the reaction SiCl2I2* → SiClI2* + Cl* on Ni-terminated δ-Ni2Si(100) (axes b < a < c)
functional: r2SCAN+rVV10//rev-vdW-DF2
remark: the same calculation in rev-vdW-DF2 missed its lab check; the saddle is mainly another motion than the bond's breaking
energy barrier for the surface reaction from the adsorbed initial state: 0.38 eV
ETS relative to the gas-phase reactant: -1.50 eV

amorphous SiO2 surface with 4.1 F atoms per nm², reaction aniline → NHPh* + H* (by N-H scission, opening one of the surface's Si-O bonds), 1.45 nm² supercell
functional: optB88-vdW//r2SCAN+rVV10
remark: r2SCAN+rVV10 missed its lab check on barriers; one patch of a glass that a learned potential made; the slab has a lower form
Ea from the adsorbed state: 1.33 eV
energy of the transition state with respect to the separated reactants: 0.45 eV

copper interstitial in amorphous MgAl2O4, averaged over cells with only the lowest-energy site of each counted
functional: HSE06 on r2SCAN geometries
remark: not checked against measurements; a learned potential made the glass
transition level ε(2+/+) measured from the VBM: 1.57 eV
transition level ε(+/−) measured from the VBM: 4.38 eV

thermal ALD recipe for CoSi2 that doses cobalt 2,4-pentanedionate (Co(acac)2) and then SiH3CH3 onto the Si-terminated CoSi2(111) substrate, doses: 10 Pa for 2 s then 100 Pa for 10 s, with 5 s purges, acac: acetylacetonate
functional: a mean-field microkinetic model on rev-vdW-DF2 (worse than guessing on published processes)
remark: this model missed its lab check; growth from the precursor alone may be false; the model has no sink for the precursor's carbon, so any that stays limits growth; saturation is unsure, as dense layers rebuild the surface; no growth of CoSi2, with solid SiO2 favoured; that may be false, as this functional puts deposition too far uphill
net GPC (Co, 400 °C): 0.029 atoms/nm²
net GPC (Si, 400 °C): 0.057 atoms/nm²

o-HfO2 in Pca21, Ti-for-Hf substitution (TiHf), net magnetization 2 μB (q = +2), 1 μB (q = +1)
functional: HSE06
remark: the same atoms are lower as another defect; from an extrapolated curve; such values missed their lab check
ΔE_rel at q = +2, initial geometry q = +1: 1.12 eV
SHR in charge state +2, from the geometry of charge state +1: 36

zincblende GaAs, N-for-As substitution neighboring an As-site vacancy (NAs–VAs), charge 0, spin 1/2, about C1 symmetry, nucleus: As with 4 Ga at 2.44 to 2.56 Å, 2.56 Å from the atom with the most spin
functional: HSE06
remark: this charge is never the stable one; the isotropic part lacks core polarization; in a test radical the isotropic part was over 25% off the all-electron value
⁷⁵As A-tensor principal value closest to zero: 151 MHz
intermediate-magnitude principal value of the ⁷⁵As hyperfine tensor: 155 MHz
principal HFCC A(⁷⁵As), greatest in magnitude: 222 MHz

gaseous InFBr2⁺, doublet, cation of: dibromofluoroindium
functional: ωB97X-D3(BJ)
harmonic vibrational wavenumber (mode 1 of 6, in increasing order): 69 cm-1
harmonic vibrational wavenumber (mode 2 of 6, in increasing order): 100 cm-1
harmonic vibrational wavenumber (mode 3 of 6, in increasing order): 121 cm-1
harmonic vibrational wavenumber (mode 4 of 6, in increasing order): 190 cm-1
harmonic vibrational wavenumber (mode 5 of 6, in increasing order): 277 cm-1
harmonic vibrational wavenumber (mode 6 of 6, in increasing order): 697 cm-1

am-InGaZnO4, Zn atom (bonded to 5 O at 1.91 to 2.34 Å), quenched sample no. 6, free of defects
functional: LAK on r2SCAN geometries
remark: such values missed their lab check; a learned potential made the glass
⁶⁷Zn quadrupole coupling constant (C_Q): 29.5 MHz

equilibrium in water between reactants [MoO3(OH)]⁻ + C2H5NO2 and products [MoO3(C2H4NO2)]⁻ + H2O, ligand, in any protonation state: acetohydroxamate
functional: ωB97M-V/SMD//B3LYP-D4 with no outer waters
remark: not checked against measurements, and ωB97M-V/SMD's mean absolute error on binding constants is 8.1 log units
log10 equilibrium constant (25 °C): 2.1
standard reaction free energy ΔG° at 25 °C: -11.8 kJ/mol

I41/amd TiO2 (anatase) as a freestanding (101) slab 5 cation layers thick, bare surfaces
functional: r2SCAN+rVV10
remark: not checked against measurements
effective CN in cation plane 1, numbered from the surface inward and averaged over both faces: 5.1
effective CN in cation plane 2, numbered from the surface inward and averaged over both faces: 5.9
effective CN in cation plane 3, numbered from the surface inward and averaged over both faces: 5.9

H-terminated Si(111) (one H per top-layer Si atom), C atom (in C2H5O2; bonded to H, 2 O and C) of reacted acetic acid (turned into C2H5O2 (with H from the slab, on Si)), surface concentration Γ = 0.87 nm⁻²
functional: PBEsol ΔSCF on r2SCAN+rVV10 geometries
remark: other products may be lower
C 1s core-level binding energy (CLBE, from the surface's pre-adsorption vacuum level, aligned to one measured peak): 292.57 eV

gaseous RuMeCl, name: chloro(methyl)ruthenium
functional: PBE0-D3(BJ)//ωB97X-D3(BJ)
remark: not checked against measurements; a ground state's spin is unsure
vertical ionisation energy (VIE): 9.05 eV
IE_ad: 8.10 eV
vertical electron affinity: 1.84 eV
EA_ad: 1.93 eV

neutral Al atom interacting with a neutral Cu atom in vacuum, lowest-energy state found, classical scattering from the repulsive branch, as a function of c.m. collision energy
functional: scalar-relativistic LDA
remark: not checked against measurements
momentum transfer cross-section σmt at a collision energy of 100 eV: 2.81 Å²
momentum transfer cross-section σmt at a collision energy of 300 eV: 1.71 Å²
momentum transfer cross-section σmt at a collision energy of 1000 eV: 0.839 Å²
momentum transfer cross-section σmt at a collision energy of 3000 eV: 0.387 Å²

(100) surface of Si0.5Ge0.5 with each dimer capped by OH at silicon and H at germanium, the groups alternating sides along the row, Si atom (in C3H9Si; bonded to 3 C, and to O of the surface) of the adsorbed product of the step O-H* + SiMe3(NMe2) → O-SiMe3* + HNMe2, surface concentration Γ = 0.82 nm⁻²
functional: r2SCAN ΔSCF on r2SCAN+rVV10 geometries
remark: its lab check passed, but had no case like this; one random arrangement of the alloy; the product may have lower forms
Si 2p3/2 core-level binding energy (CLBE, from the surface's pre-adsorption vacuum level, aligned to one measured peak): 105.51 eV
Si 2p3/2 binding energy shift relative to the substrate peak: 1.88 eV
initial-state component of the Si 2p3/2 binding energy shift with respect to the substrate line: 0.02 eV
core-hole screening contribution to the Si 2p3/2 BE shift relative to the substrate signal: 1.86 eV

the aqueous cleavage of the Si-P bond of SiH2(OH)-PH2 (a cluster model of phosphorus-doped silicon) by F⁻, 3 further explicit waters, etchant at 1 mol/L, associative path
functional: DLPNO-CCSD(T)/CBS//B3LYP-D4 plus ωB97M-V/SMD solvation
remark: this method missed its lab check
free energy of the pre-reaction complex with respect to the isolated reactants at 25 °C: 24.0 kJ/mol
Gibbs energy of activation Δ‡G for TS1 measured from the isolated reactants (formation of the Si-F bond, 25 °C): 44.6 kJ/mol
free energy of intermediate 1 (adduct) at 25 °C with respect to the separated reactants: 31.9 kJ/mol
Gibbs energy of the Si–P cleavage transition state (TS2) at 25 °C measured from the reactants at infinite separation: 41.5 kJ/mol
Gibbs free energy of the second intermediate (bond cleaved, new group on the central atom) relative to the separated reactants at 25 °C: 26.6 kJ/mol
ΔG‡ for H transfer via TS3 measured from the separated reactants at 25 °C: 30.3 kJ/mol

an isolated pair of neutral H and Al atoms, lowest electronic state found, head-on collision, by centre-of-mass energy
functional: scalar-relativistic Hartree-Fock
remark: not checked against measurements
distance of closest approach at 1000 eV: 0.1049 angstrom

HfO2:Sc (Pca2₁, 6.25% cation-site substitution, 1.56% of O sites vacant for charge balance), fully relaxed (zero stress), one Hf30Sc2O63 SQS realization, single ferroelectric domain, Voigt axes 1 ∥ long lattice vector and 3 ∥ P counted from fluorite
functional: r2SCAN
remark: not checked against measurements
C11: 375 GPa
C22: 403 GPa
C33: 406 GPa
C23: 132 GPa
C13: 111 GPa
C12: 144 GPa

antipolar Pbca polymorph of HfO2 containing 12.5% niobium in its cation sublattice and 6.25% nitrogen in its anion sublattice, fully relaxed, single Hf28Nb4O60N4 SQS
functional: r2SCAN+rVV10
remark: not checked against measurements
minimum pseudocubic lattice parameter: 4.974 angstrom
intermediate pseudo-cubic cell parameter: 5.041 angstrom
largest of the three pseudocubic cell lengths: 5.211 angstrom

amorphous In-Ga-Zn oxide (In:Ga:Zn = 5:1:3), O atom (bonded to 2 In and 2 Zn; 3.26 Å from the defect) at interstitial H (charge -1; as a hydroxyl; nearest metals Zn at 2.4 Å, In at 2.5 Å, In at 2.6 Å, In at 2.9 Å and In at 3.1 Å)
functional: LAK on r2SCAN geometries
remark: such values missed their lab check; a learned potential made the glass; it may ionize in a larger cell; metals trap two of the electrons, and in HSE06 such forms are almost never as stable as charge +1; includes a lasting rearrangement of the glass
C_Q(¹⁷O): 3.00 MHz

dissociative electron ionisation of an isolated MoHCl molecule into MoCl⁺, atomic hydrogen and 2 outgoing electrons
functional: B2GP-PLYP-D3(BJ)//ωB97X-D3(BJ)
remark: not checked against measurements
Eth (thermochemical, 0 K): 10.43 eV

neutral He atom interacting with a neutral S atom in vacuum, lowest state found, V(r)/(Z_1Z_2e²/4πε_0r)
functional: scalar-relativistic r2SCAN
remark: not checked against measurements
screening function at r = 0.05 Å: 0.718
screening function at r = 0.07 Å: 0.644
screening function at r = 0.1 Å: 0.550
screening function at r = 0.125 Å: 0.485
screening function at r = 0.15 Å: 0.430
screening function at r = 0.2 Å: 0.348

Cl-doped amorphous Ga-Zn-O (one Cl_O, Ga:Zn = 1:2), charge +1, as a chloride ion, with Cl bonded to Zn at 2.40 Å, Ga at 2.44 Å, Zn at 2.64 Å, Zn at 2.79 Å
functional: r2SCAN
remark: a learned potential made the glass
ω_max of the defect (harmonic, host fixed): 264 cm-1
QTAIM charge of that Cl atom: -0.67 e

β-Si3N4(0001) with 6.0 NH2 and 6.0 NH per nm², etch step (*N)2(*NH)SiBr + H2O(g) → (*N)2SiBr(OH)···*NH2 (H2O adding across the Si-N back bond (to *NH)), 1.50 nm² cell
functional: HSE06-D3(BJ)//r2SCAN+rVV10
remark: r2SCAN+rVV10 missed its lab check on barriers; a lower path may exist; other bonds change too; the product isn't quite the equation's
back-reaction barrier: 2.73 eV

gaseous W(NH3), name: amminetungsten
functional: ωB97M-V without VV10//ωB97X-D3(BJ)
μ: 4.72 D